gas-phase reaction Ru(C2H5)Cp(CO)2 + BCl3 → RuCpCl(CO)2 + BCl2CH2CH3 by transition-state theory with Eckart tunneling on PBE0-D3(BJ)//ωB97X-D3(BJ) (remark: not checked against measurements) -> log10 rate constant (cm3 molecule-1 s-1, 100 °C, high-P limit) -20.9, log10 rate constant (cm3 molecule-1 s-1, 200 °C, high-P limit) -19.8, log10 rate constant (cm3 molecule-1 s-1, 300 °C, high-P limit) -19.0, log10 rate constant (cm3 molecule-1 s-1, 400 °C, high-P limit) -18.4
gas-phase ligand exchange PtH2(CH3)Cp + AlH3 → PtH3Cp + AlH2(CH3) by transition-state theory with Eckart tunneling on r2SCAN-D4//ωB97X-D3(BJ) (remark: not checked against measurements; one step's saddle wasn't found in DFT) -> log10 rate constant (cm3 molecule-1 s-1, 100 °C, high-P limit) -16.4, log10 rate constant (cm3 molecule-1 s-1, 200 °C, high-P limit) -15.8, log10 rate constant (cm3 molecule-1 s-1, 300 °C, high-P limit) -15.4, log10 rate constant (cm3 molecule-1 s-1, 400 °C, high-P limit) -15.0
protolytic elimination of HF from SiF4 + CH3CH2OH to form SiF3OCH2CH3 in the gas phase by transition-state theory with Eckart tunneling on PBE0-D3(BJ)//ωB97X-D3(BJ) (remark: the same calculation in ωB97M-V missed its lab check on rates) -> log10 rate constant (cm3 molecule-1 s-1, 100 °C, high-P limit) -23.9, log10 rate constant (cm3 molecule-1 s-1, 200 °C, high-P limit) -21.9, log10 rate constant (cm3 molecule-1 s-1, 300 °C, high-P limit) -20.6, log10 rate constant (cm3 molecule-1 s-1, 400 °C, high-P limit) -19.6
gas-phase abstraction reaction of RhH(CO)4 with NH2 to give Rh(CO)4 and NH3 by transition-state theory with Eckart tunneling on ωB97M-V//ωB97X-D3(BJ) (remark: not checked against measurements; overstated, as the saddle lies below the reactants) -> log10 rate constant (cm3 molecule-1 s-1, 100 °C, high-P limit) -12.5, log10 rate constant (cm3 molecule-1 s-1, 200 °C, high-P limit) -12.5, log10 rate constant (cm3 molecule-1 s-1, 300 °C, high-P limit) -12.4, log10 rate constant (cm3 molecule-1 s-1, 400 °C, high-P limit) -12.4
bimolecular gas-phase abstraction step Cl + SiCl(CH3)3 → SiCl(CH2)(CH3)2 + HCl by transition-state theory with Eckart tunneling on ωB97M-V//ωB97X-D3(BJ) -> log10 rate constant (cm3 molecule-1 s-1, 100 °C, high-P limit) -11.0, log10 rate constant (cm3 molecule-1 s-1, 200 °C, high-P limit) -11.2, log10 rate constant (cm3 molecule-1 s-1, 300 °C, high-P limit) -11.2, log10 rate constant (cm3 molecule-1 s-1, 400 °C, high-P limit) -11.2
gas-phase abstraction Sc(acac)3 + H → Sc(CH3C(O)CHC(CH2)O)(acac)2 + H2, acac: acetylacetonate by transition-state theory with Eckart tunneling on PW6B95-D3(BJ)//ωB97X-D3(BJ) (remark: not checked against measurements) -> log10 rate constant (cm3 molecule-1 s-1, 100 °C, high-P limit) -12.7, log10 rate constant (cm3 molecule-1 s-1, 200 °C, high-P limit) -12.2, log10 rate constant (cm3 molecule-1 s-1, 300 °C, high-P limit) -11.9, log10 rate constant (cm3 molecule-1 s-1, 400 °C, high-P limit) -11.6
protolytic elimination of HCl from SnClF3 + HF to form SnF4 in the gas phase by transition-state theory with Eckart tunneling on CCSD(T)//ωB97X-D3(BJ) (remark: the same calculation in ωB97M-V missed its lab check on rates; its basis overbinds saddles with such heavy atoms, so the barrier is probably too low) -> log10 rate constant (cm3 molecule-1 s-1, 100 °C, high-P limit) -21.3, log10 rate constant (cm3 molecule-1 s-1, 200 °C, high-P limit) -19.6, log10 rate constant (cm3 molecule-1 s-1, 300 °C, high-P limit) -18.4, log10 rate constant (cm3 molecule-1 s-1, 400 °C, high-P limit) -17.6
gas-phase ligand exchange Ni(CH2CHCH2)Cp + Al(C2H5)3 → Ni(C2H5)Cp + Al(CH2CHCH2)(C2H5)2 by transition-state theory with Eckart tunneling on ωB97M-V//ωB97X-D3(BJ) (remark: not checked against measurements; spin-contaminated; another path may be far faster) -> log10 rate constant (cm3 molecule-1 s-1, 100 °C, high-P limit) -27.1, log10 rate constant (cm3 molecule-1 s-1, 200 °C, high-P limit) -24.7, log10 rate constant (cm3 molecule-1 s-1, 300 °C, high-P limit) -23.1, log10 rate constant (cm3 molecule-1 s-1, 400 °C, high-P limit) -22.0
homogeneous gas-phase addition reaction Nb((CH3)3CN)(N(CH3)2)3 + BCl3 → Nb(BCl2NC(CH3)3)(N(CH3)2)3Cl by transition-state theory with Eckart tunneling on PW6B95-D3(BJ)//ωB97X-D3(BJ) (remark: not checked against measurements; overstated, as the saddle lies below the reactants; may be far slower at low pressure) -> log10 rate constant (cm3 molecule-1 s-1, 100 °C, high-P limit) -15.2, log10 rate constant (cm3 molecule-1 s-1, 200 °C, high-P limit) -15.3, log10 rate constant (cm3 molecule-1 s-1, 300 °C, high-P limit) -15.3, log10 rate constant (cm3 molecule-1 s-1, 400 °C, high-P limit) -15.3
the gas-phase ligand exchange WH(O)2Cl + SiH4 → WH2(O)2 + SiH3Cl by transition-state theory with Eckart tunneling on r2SCAN-D4//ωB97X-D3(BJ) (remark: not checked against measurements) -> log10 rate constant (cm3 molecule-1 s-1, 100 °C, high-P limit) -27.4, log10 rate constant (cm3 molecule-1 s-1, 200 °C, high-P limit) -24.4, log10 rate constant (cm3 molecule-1 s-1, 300 °C, high-P limit) -22.5, log10 rate constant (cm3 molecule-1 s-1, 400 °C, high-P limit) -21.1